First-principles data

When Sn2Zn2SeTe3 (P3m1) is calculated with rev-vdW-DF2, the electron effective mass is 0.47 m_e.

We ran r2SCAN+D3(BJ) on AsOFCl2 (P21/c) (at 4 GPa) and found that its electron effective mass is 0.85 m_e.

We ran HSE06+D3 on CSe2 (P42/mnm) and found that its electron effective mass is 1.23 m_e.

When Sr2Ag2SeTeF2 (Cmm2) is calculated with GGA-PBEsol, the electron effective mass is 0.22 m_e.